First-principles data

Crystal	Symmetry	Method	Result
Y3VO7	C2221, orthorhombic	r2SCAN meta-GGA	dE_g/dP 1.8 meV/GPa; computed change in band gap per unit volumetric strain -0.26 eV; computed slope of the minimum direct gap vs. ln(V/V0) -1.37 eV; inverse volume compressibility 150 GPa
C3H6ClN3O4	Cmc21, orthorhombic	r2SCAN+rVV10	dE_g/dP 4.2 meV/GPa; computed change in band gap per unit volumetric strain -0.08 eV; computed slope of the minimum direct gap vs. ln(V/V0) -0.75 eV; inverse volume compressibility 19.9 GPa
CaV2F12	P-1, triclinic	r2SCAN+rVV10	dE_g/dP -28.8 meV/GPa; computed change in band gap per unit volumetric strain 0.50 eV; computed slope of the minimum direct gap vs. ln(V/V0) 0.58 eV; inverse volume compressibility 17.5 GPa
BaPd2S3	P41212, tetragonal	r2SCAN meta-GGA	dE_g/dP 35.8 meV/GPa; computed change in band gap per unit volumetric strain -2.05 eV; computed slope of the minimum direct gap vs. ln(V/V0) -2.97 eV; inverse volume compressibility 57.4 GPa
YAs3O9	Cc, monoclinic	r2SCAN meta-GGA	dE_g/dP 5.5 meV/GPa; computed change in band gap per unit volumetric strain -0.16 eV; computed slope of the minimum direct gap vs. ln(V/V0) -0.26 eV; inverse volume compressibility 28.5 GPa
SnTeS4	P2/m, monoclinic	r2SCAN+rVV10	dE_g/dP -79.8 meV/GPa; computed change in band gap per unit volumetric strain 1.97 eV; computed slope of the minimum direct gap vs. ln(V/V0) -0.05 eV; inverse volume compressibility 24.7 GPa
Cs2CO3	P63/mmc	r2SCAN meta-GGA	dE_g/dP 222 meV/GPa; computed change in band gap per unit volumetric strain -5.25 eV; computed slope of the minimum direct gap vs. ln(V/V0) -5.25 eV; inverse volume compressibility 23.7 GPa
CuAuSe4	P21/m, monoclinic	r2SCAN meta-GGA	dE_g/dP -81.3 meV/GPa; computed change in band gap per unit volumetric strain 2.61 eV; computed slope of the minimum direct gap vs. ln(V/V0) 1.10 eV; inverse volume compressibility 32.1 GPa
Sr3LaMnCrO8	Amm2, orthorhombic	r2SCAN+U	dE_g/dP 5.7 meV/GPa; computed change in band gap per unit volumetric strain -0.83 eV; computed slope of the minimum direct gap vs. ln(V/V0) -1.59 eV; d ln μ/d ln V of the magnetic moment μ 0.37; inverse volume compressibility 147 GPa
Sr2RhF7	P21/c, monoclinic	r2SCAN meta-GGA	dE_g/dP 22.3 meV/GPa; computed change in band gap per unit volumetric strain -1.47 eV; computed slope of the minimum direct gap vs. ln(V/V0) -1.49 eV; inverse volume compressibility 65.7 GPa
CaMgCrO4F	C2/c, monoclinic	r2SCAN+U	dE_g/dP 3.0 meV/GPa; computed change in band gap per unit volumetric strain -0.27 eV; computed slope of the minimum direct gap vs. ln(V/V0) -0.37 eV; d ln μ/d ln V of the magnetic moment μ 0.18; inverse volume compressibility 89.7 GPa
CaHfSi2O7	C2, monoclinic	r2SCAN meta-GGA	dE_g/dP 29.2 meV/GPa; computed change in band gap per unit volumetric strain -4.35 eV; computed slope of the minimum direct gap vs. ln(V/V0) -4.35 eV; inverse volume compressibility 149 GPa
CsLiSO4	Pnma, orthorhombic	r2SCAN meta-GGA	dE_g/dP 173 meV/GPa; computed change in band gap per unit volumetric strain -5.02 eV; computed slope of the minimum direct gap vs. ln(V/V0) -5.02 eV; inverse volume compressibility 29.1 GPa
Sr2RhSbO6	P21/c	r2SCAN meta-GGA	dE_g/dP 17.8 meV/GPa; computed change in band gap per unit volumetric strain -2.94 eV; computed slope of the minimum direct gap vs. ln(V/V0) -2.87 eV; inverse volume compressibility 166 GPa
SiP2O7	P63/m, hexagonal	r2SCAN meta-GGA	dE_g/dP 78.3 meV/GPa; computed change in band gap per unit volumetric strain -6.70 eV; computed slope of the minimum direct gap vs. ln(V/V0) -6.70 eV; inverse volume compressibility 85.5 GPa
Cs2Ba(O2)2	I-42d, tetragonal	r2SCAN meta-GGA	dE_g/dP 101 meV/GPa; computed change in band gap per unit volumetric strain -3.03 eV; computed slope of the minimum direct gap vs. ln(V/V0) -3.18 eV; inverse volume compressibility 29.9 GPa
LiTlHg2S4	I-42m	r2SCAN+rVV10	dE_g/dP 23.2 meV/GPa; computed change in band gap per unit volumetric strain -1.11 eV; computed slope of the minimum direct gap vs. ln(V/V0) -1.11 eV; inverse volume compressibility 47.8 GPa
Sr2ZnN2	I4/mmm	r2SCAN meta-GGA	dE_g/dP 15.2 meV/GPa; computed change in band gap per unit volumetric strain -1.09 eV; computed slope of the minimum direct gap vs. ln(V/V0) -1.09 eV; inverse volume compressibility 71.6 GPa
Cu(IO3)(OH)	Pnma	r2SCAN+rVV10	dE_g/dP -19.7 meV/GPa; computed change in band gap per unit volumetric strain 0.61 eV; computed slope of the minimum direct gap vs. ln(V/V0) 0.37 eV; d ln μ/d ln V of the magnetic moment μ 0.02; inverse volume compressibility 30.7 GPa
MnTi2O5	C2/c, monoclinic	r2SCAN+U	dE_g/dP -30.3 meV/GPa; computed change in band gap per unit volumetric strain 5.30 eV; computed slope of the minimum direct gap vs. ln(V/V0) 4.91 eV; d ln μ/d ln V of the magnetic moment μ 0.09; inverse volume compressibility 175 GPa
ordered Sn0.875Ge0.125O2	Immm, orthorhombic	r2SCAN meta-GGA	dE_g/dP 52.3 meV/GPa; computed change in band gap per unit volumetric strain -10.7 eV; inverse volume compressibility 206 GPa
C6H6AgLiN4	P21/c, monoclinic	r2SCAN+rVV10	dE_g/dP -242 meV/GPa; computed change in band gap per unit volumetric strain 2.52 eV; computed slope of the minimum direct gap vs. ln(V/V0) 2.52 eV; inverse volume compressibility 10.4 GPa
V2O4F	Cc	r2SCAN+U	dE_g/dP -14.4 meV/GPa; computed change in band gap per unit volumetric strain 0.60 eV; computed slope of the minimum direct gap vs. ln(V/V0) 0.89 eV; d ln μ/d ln V of the magnetic moment μ 0.25; inverse volume compressibility 41.8 GPa
ordered Ba0.75Sr0.25TiO3	I4mm, tetragonal	r2SCAN meta-GGA	dE_g/dP 5.6 meV/GPa; computed change in band gap per unit volumetric strain -0.68 eV; inverse volume compressibility 121 GPa
Sc2CF2	P-3m1, trigonal	r2SCAN+rVV10	dE_g/dP 4.0 meV/GPa; computed change in band gap per unit volumetric strain -0.24 eV; computed slope of the minimum direct gap vs. ln(V/V0) -0.46 eV; inverse volume compressibility 60.5 GPa
MgFe2NbO6	P1, triclinic	r2SCAN+U	dE_g/dP -12.6 meV/GPa; computed change in band gap per unit volumetric strain 2.08 eV; d ln μ/d ln V of the magnetic moment μ 0.11; inverse volume compressibility 165 GPa
CaSnO2S	P4mm, tetragonal	r2SCAN meta-GGA	dE_g/dP 95.5 meV/GPa; computed change in band gap per unit volumetric strain -9.04 eV; computed slope of the minimum direct gap vs. ln(V/V0) -8.07 eV; inverse volume compressibility 94.7 GPa
NaCoInF6	P-31c, trigonal	r2SCAN+U	dE_g/dP -0.2 meV/GPa; computed change in band gap per unit volumetric strain 0.01 eV; computed slope of the minimum direct gap vs. ln(V/V0) 0.26 eV; d ln μ/d ln V of the magnetic moment μ 0.00; inverse volume compressibility 37.7 GPa
Cu2ZrTe2Se	C2/m	r2SCAN meta-GGA	dE_g/dP -52.8 meV/GPa; computed change in band gap per unit volumetric strain 2.34 eV; computed slope of the minimum direct gap vs. ln(V/V0) 1.76 eV; inverse volume compressibility 44.2 GPa
Zn3MnSe4	P-43m, cubic	r2SCAN meta-GGA	dE_g/dP 51.7 meV/GPa; computed change in band gap per unit volumetric strain -3.18 eV; computed slope of the minimum direct gap vs. ln(V/V0) -3.23 eV; d ln μ/d ln V of the magnetic moment μ 0.06; inverse volume compressibility 61.6 GPa
Cs2Tl2PtO6	C2/m, monoclinic	r2SCAN meta-GGA	dE_g/dP 40.7 meV/GPa; computed change in band gap per unit volumetric strain -2.78 eV; computed slope of the minimum direct gap vs. ln(V/V0) -2.54 eV; inverse volume compressibility 68.3 GPa
Ce2ZrSe5	Pnma	r2SCAN meta-GGA	dE_g/dP -42.6 meV/GPa; computed change in band gap per unit volumetric strain 2.74 eV; computed slope of the minimum direct gap vs. ln(V/V0) 2.74 eV; d ln μ/d ln V of the magnetic moment μ 0.12; inverse volume compressibility 64.3 GPa